Simulation summary

Formula, Case, Functional, Remark, Result
splitting of surface-bound BCl into adsorbed boron and chlorine atoms on Cu(111), -, optB88-vdW//rev-vdW-DF2, the same calculation in rev-vdW-DF2 missed its lab check, activation barrier from the adsorbed reactant 1.62 eV
formation of MoNCl4* and H* from Mo(NH)Cl4* on the Mo/N-terminated β-Mo2N(001) slab, -, r²SCAN+rVV10//rev-vdW-DF2, "the same calculation in rev-vdW-DF2 missed its lab check; only an estimate, as no saddle converged; further bonds break past the saddle", activation barrier from the adsorbed reactant 1.78 eV
reaction Ru(Me-amd)(CO)2* → Ru(Me-amd)(CO)* + CO* on Ru(10-15), "Me-amd: N,N'-dimethylacetamidinate", r²SCAN+rVV10//rev-vdW-DF2, the same calculation in rev-vdW-DF2 missed its lab check, activation barrier from the adsorbed reactant 0.09 eV
splitting of surface-bound NH into adsorbed hydrogen and nitrogen atoms on Mo(321), -, rev-vdW-DF2, this method missed its lab check, activation barrier from the adsorbed reactant 0.97 eV
"loss of one H atom from adsorbed CH2CH to the N/Ti-terminated TiN(100) surface, leaving C2H2* and H*", -, r²SCAN+rVV10//rev-vdW-DF2, the same calculation in rev-vdW-DF2 missed its lab check, activation barrier from the adsorbed reactant 1.63 eV
Al(C2H5)Br* fragmentation step giving AlBr* + C2H5* on an Al3Sc(111) slab with an Al/Sc mixed termination, -, optB88-vdW//rev-vdW-DF2, the same calculation in rev-vdW-DF2 missed its lab check, activation barrier from the adsorbed reactant 1.14 eV
SiH3I* dissociation into SiH3* and I* on Si-terminated C54 TiSi2(111) with 15.4 Si adatoms per nm², 1.36 nm² cell, r²SCAN+rVV10//rev-vdW-DF2, the same calculation in rev-vdW-DF2 missed its lab check on clean surfaces' barriers; the surface itself rearranges; the layer is metastable, activation barrier from the adsorbed reactant 0.39 eV; energy of the transition state relative to the gas-phase reactant -0.08 eV
the reaction RhCl(CO)2* → Rh(CO)2* + Cl* on Si-terminated MnP-type RhSi(011) (axes b < a < c), -, RPBE//rev-vdW-DF2, it probably has a faster way to split, activation barrier from the adsorbed reactant 0.06 eV; energy of the transition state relative to the gas-phase reactant -1.94 eV
PF3* → PF2* + F* on Rh(211), -, rev-vdW-DF2, this method missed its lab check, activation barrier from the adsorbed reactant 0.64 eV; energy of the transition state relative to the gas-phase reactant -1.21 eV
surface reaction SiH4(a) → SiH3(a) + H(a) on the Si termination of CoSi2(111) in the presence of 16.1 preadsorbed Si atoms per nm², 1.12 nm² cell, rev-vdW-DF2, this method missed its lab check on clean surfaces' barriers, activation barrier from the adsorbed reactant 0.62 eV; reverse activation barrier from the separately adsorbed products 1.52 eV; energy of the transition state relative to the gas-phase reactant 0.43 eV
Al(C2H5)Cl2 dissociation into AlCl2 and C2H5 on the Al-terminated (110) surface of γ-TiAl, -, r²SCAN+rVV10//rev-vdW-DF2, "the same calculation in rev-vdW-DF2 missed its lab check; only an estimate, as no saddle converged; the slab's lower magnetic state isn't used", activation barrier from the adsorbed reactant 0.39 eV; energy of the transition state relative to the gas-phase reactant -1.55 eV
elementary step *PH → *H + *P on the Al/Co-terminated (110) surface of CoAl, -, r²SCAN+rVV10//rev-vdW-DF2, the same calculation in rev-vdW-DF2 missed its lab check; the saddle is mainly another motion than the bond's breaking; the slab's lower magnetic state isn't used, activation barrier from the adsorbed reactant 0.57 eV
the reaction SiI2CH2CHCH2* → CH2CHCH2* + SiI2* on Co/Si-terminated CoSi(100), -, r²SCAN+rVV10//rev-vdW-DF2, "the same calculation in rev-vdW-DF2 missed its lab check; a pose with a barely broken bond is lower; close to its periodic image, so may depend on the cell's size; the slab's lower magnetic state isn't used", activation barrier from the adsorbed reactant 0.75 eV
surface reaction CH2CCCHCH2CHC_ads → CCHCH2CHC_ads + CH2C_ads over Ir(111), -, r²SCAN+rVV10//rev-vdW-DF2, the same calculation in rev-vdW-DF2 missed its lab check, activation barrier from the adsorbed reactant 0.79 eV
reaction Al(CH3CH(CH2)CH3)3* → Al(CH3CH(CH2)CH3)2* + CH3CH(CH2)CH3* on Al-terminated Al3Ti(110), -, rev-vdW-DF2, this method missed its lab check, activation barrier from the adsorbed reactant 0.05 eV; energy of the transition state relative to the gas-phase reactant -1.07 eV
reaction Al(Me-amd)(C2H5)* → Al(C2H5)* + Me-amd* on Al-terminated RuAl(100), "Me-amd: N,N'-dimethylacetamidinate", rev-vdW-DF2, this method missed its lab check, activation barrier from the adsorbed reactant 0.71 eV
the reaction COOH* → CO* + OH* on W(110), -, r²SCAN+rVV10//rev-vdW-DF2, the same calculation in rev-vdW-DF2 missed its lab check, activation barrier from the adsorbed reactant 0.43 eV
dissociation of adsorbed Al(CH3CH(CH2)CH3)2Cl into adsorbed Al(CH3CH(CH2)CH3)Cl and CH3CH(CH2)CH3 on Al/Ni-terminated NiAl(110), -, optB88-vdW//rev-vdW-DF2, the same calculation in rev-vdW-DF2 missed its lab check, activation barrier from the adsorbed reactant 0.30 eV; energy of the transition state relative to the gas-phase reactant -1.36 eV
"loss of one H atom from adsorbed CH3CHCHC to the Ni/Si-terminated NiSi(111) surface, leaving CH3CCHC* and H*", -, rev-vdW-DF2, this method missed its lab check, activation barrier from the adsorbed reactant 0.80 eV
"loss of one H atom from adsorbed C2H5 to the Al/Rh-terminated RhAl(110) surface, leaving C2H4* and H*", -, optB88-vdW//rev-vdW-DF2, the same calculation in rev-vdW-DF2 missed its lab check, activation barrier from the adsorbed reactant 0.60 eV
CH3C(CH)N* dissociation to CH2C(CH)N* + H* over the hexagonal MoSi2(10-11) surface with Si termination, -, r²SCAN+rVV10//rev-vdW-DF2, the same calculation in rev-vdW-DF2 missed its lab check, activation barrier from the adsorbed reactant 1.09 eV
cleavage of a bond to Cl in SiCl2OCH(CH2N(CH3)2)(CH3)* forming SiClOCH(CH2N(CH3)2)(CH3)* and Cl* on δ-Ni2Si(100) with Ni termination (lattice constants b < a < c), -, rev-vdW-DF2, this method missed its lab check, activation barrier from the adsorbed reactant 0.22 eV
the reaction NH3* → NH2* + H* on Al-terminated θ-CuAl2(001), -, r²SCAN+rVV10//rev-vdW-DF2, the same calculation in rev-vdW-DF2 missed its lab check, activation barrier from the adsorbed reactant 0.93 eV; energy of the transition state relative to the gas-phase reactant -0.08 eV
rearrangement of adsorbed Ta(NH2)I3 to adsorbed Ta(HI)(NH)I2 on the N-terminated (10-11) surface of ε-TaN, -, RPBE//rev-vdW-DF2, "the barrier may be far too high, as the path may not begin at the reactant's lowest pose; only an estimate, as no saddle converged", activation barrier from the adsorbed reactant 1.64 eV